{"compound": "MgS", "space_group": "R3m", "method": "r2SCAN", "electron mass (in the ab plane) [m_e]": 0.29, "electron mass (along c) [m_e]": 0.30}
{"compound": "PuCe3K3O8", "space_group": "R-3m, #166", "method": "r2SCAN+U", "electron mass (along c) [m_e]": 45}
{"compound": "MgCu2P4", "space_group": "Fddd", "method": "r2SCAN", "electron mass (along b) [m_e]": 0.15, "electron mass (along c) [m_e]": 0.21, "electron mass (along a) [m_e]": 0.31}
{"compound": "IrPa3Cs2O12", "space_group": "C2/m, #12", "method": "r2SCAN", "electron mass (along b) [m_e]": 2.9, "electron mass (along a) [m_e]": 3.7}